Computed values

Crystal & Space group & expt. & Theory & Result \\
\hline
Cs₂SiCl₆ & Fm3̄m & - & r²SCAN+rVV10 & crystallographic density D_x 3.28 g cm⁻³; ΔE vs. competing phases -15 meV per atom; E_coh 3.47 eV per atom \\
ThOSe & P4/nmm & density = 9.61 g/cm³ (PbFCl type, directly measured density) & r2SCAN meta-GGA & crystallographic density D_x 9.42 g cm⁻³; ΔE vs. competing phases -98 meV per atom; E_coh 6.99 eV per atom \\
Zn₂(SO₄)S & I4̄2d & - & r2SCAN meta-GGA & crystallographic density D_x 3.61 g cm⁻³; ΔE vs. competing phases 55 meV per atom; E_coh 3.89 eV per atom \\
rutile-type ZrO2 & P42/mnm & ZrO2 (phase not stated): density = 5.75 g/cm³ (ceramic, listed as bulk density), cohesive energy = 7.7 eV per atom (heat of atomization, solid oxide) & r2SCAN meta-GGA & crystallographic density D_x 5.30 g cm⁻³; E_coh 7.47 eV per atom \\
ScOCl & R3̄m & - & rev-vdW-DF2 & crystallographic density D_x 3.27 g cm⁻³; ΔE vs. competing phases -51 meV per atom \\
SrCu2GeSe4 & I222 & SrCu2GeSe4 (orthorhombic, Ama2): density = 5.279 g/cm³ (single crystal, from X-ray cell) & r²SCAN+rVV10 & crystallographic density D_x 5.33 g cm⁻³; E_coh 3.89 eV per atom; Fermi-level density of states 0.012 per eV per atom \\
LuInO2 & R3m & - & r²SCAN+rVV10 & crystallographic density D_x 8.16 g cm⁻³; ΔE vs. competing phases 288 meV per atom; E_coh 5.79 eV per atom \\
Li₆CaBr₈ & Fm3̄m & - & r2SCAN meta-GGA & crystallographic density D_x 3.46 g cm⁻³; ΔE vs. competing phases 23 meV per atom; E_coh 3.31 eV per atom \\
Cu2ZrBr6 & Cm & - & r²SCAN+rVV10 & crystallographic density D_x 4.72 g cm⁻³; ΔE vs. competing phases 17 meV per atom; E_coh 3.59 eV per atom \\
Mo₂CuBe₃ & P6₃/mmc & - & r2SCAN meta-GGA & crystallographic density D_x 7.19 g cm⁻³; ΔE vs. competing phases 8 meV per atom; E_coh 4.67 eV per atom; Fermi-level density of states 0.25 per eV per atom \\
ScTeBr & Pmmn & - & r²SCAN+D4 & crystallographic density D_x 4.56 g cm⁻³; ΔE vs. competing phases 23 meV per atom \\
LaPaN2Se & P4mm & - & r2SCAN meta-GGA & crystallographic density D_x 7.17 g cm⁻³; ΔE vs. competing phases 17 meV per atom; E_coh 6.53 eV per atom \\